Calculated properties

Q: What does DFT-r2SCAN give for PtRhCo6 (Pmma, No. 51)?
A: The largest atomic moment is 2.04 μB, the magnetisation is 1.53 T, the size of the spin polarisation at Fermi level is 63 % and the lead of parallel spins over the best other order is 83 meV per magnetic atom.

Task: estimate the r²SCAN+rVV10 result for CoBiYS5 (P1, No. 1).
Answer: largest atomic moment 2.18 μB, magnetisation 0.00 T and lead of parallel spins over the best other order -113 meV per magnetic atom

Q: What does r²SCAN+U give for Co2Na4K2O5 (P4_2/mnm, No. 136)?
A: The largest atomic moment is 2.32 μB, the magnetisation is 0.00 T and the lead of parallel spins over the best other order is -68 meV per magnetic atom.

Task: estimate the r²SCAN+U+rVV10 result for VSnO2 (Pnnm, No. 58) (remark: the magnetic order is undecided).
Answer: largest atomic moment 1.58 μB, magnetisation 0.42 T, size of the spin polarisation at Fermi level 15 % and lead of parallel spins over the best other order 1.7 meV per magnetic atom